Calculated properties

Q: What does HSE06 hybrid DFT give for SrHg<sub>2</sub>F<sub>8</sub> (I422)?
A: The sizes of the largest moments within atomic spheres (Hg) is 0.36 μB and the sizes of the largest moments within atomic spheres (F) is 0.17 μB.

Task: estimate the r2SCAN meta-GGA result for Cs<sub>3</sub>U<sub>2</sub>O<sub>6</sub>(AsO<sub>4</sub>) (C2/c).
Answer: formation energy -2.65 eV per atom

Q: What does r²SCAN+rVV10 shifted to the HSE06 gap give for C<sub>13</sub>H<sub>10</sub>CuN<sub>2</sub>O<sub>4</sub> (P2<sub>1</sub>)?
A: The refractive index at 589 nm (along a) is 1.59, the refractive index at 589 nm (along b) is 1.77 and the refractive index at 589 nm (perpendicular to the ab plane) is 1.84.

Task: estimate the r2SCAN meta-GGA result for La4NiSb (P21/m).
Answer: states at the Fermi level 0.77 per eV per atom